Computed values

Pd3In2Ge (space group P6/mmm)
functional: r2SCAN meta-GGA
volume: 19.6 Å³ per atom

ordered HfSn$_{0.5}$Ge$_{0.5}$O$_{4}$ (space group No. 21)
functional: r2SCAN meta-GGA
mean distance from Ge to its 6 nearest neighbours: 1.924 Å